{"formula": "tetragonal BaMoO3", "sg": "P4/mmm", "case": "ion: H, by: interstitial, directions: 3", "xc": "r²SCAN+U (on a learned potential's structures, which DFT didn't relax again where its forces were small, with any size correction from that potential's own relaxations)", "remark": "here with no correction for the supercell's size", "hydrogen interstitial migration energy for three-dimensional diffusion [eV]": 0.56}
{"formula": "tetragonal Zn2SiO4", "sg": "I-42d", "case": "ion: H, by: interstitial, directions: 3", "xc": "r²SCAN (on a learned potential's structures, which DFT didn't relax again where its forces were small, with any size correction from that potential's own relaxations)", "hydrogen interstitial migration energy for three-dimensional diffusion [eV]": 1.22}
{"formula": "orthorhombic SO3", "sg": "P2_12_12_1", "case": "ion: H, by: interstitial, directions: 3", "xc": "r²SCAN (on a learned potential's structures, which DFT didn't relax again where its forces were small, with any size correction from that potential's own relaxations)", "hydrogen interstitial migration energy for three-dimensional diffusion [eV]": 0.19}
{"formula": "La2MgSiO6", "sg": "R-3", "case": "ion: H, by: interstitial, directions: 3", "xc": "r²SCAN (on a learned potential's structures, which DFT didn't relax again where its forces were small, with any size correction from that potential's own relaxations)", "hydrogen interstitial migration energy for three-dimensional diffusion [eV]": 0.41}
{"formula": "cubic Mg3FeO4", "sg": "Pm-3m", "case": "ion: H, by: interstitial, directions: 3", "xc": "r²SCAN+U (on a learned potential's structures, which DFT didn't relax again where its forces were small, with any size correction from that potential's own relaxations)", "hydrogen interstitial migration energy for three-dimensional diffusion [eV]": 0.43}